First-principles data

r²SCAN+SOC predicts that neutral La on the Sr site (La_Sr) in LaSrSi3 (Cmcm) (30-atom simulation cell) has a density of electronic states g(E) within roughly 0.4 eV on either side of the Fermi level of 0.527 states/eV per atom. HSE06 hybrid DFT gives NiRu3Y4 (100) (I4/mmm) (thickness t = 11.9 Å) a workfunction of 3.48 eV.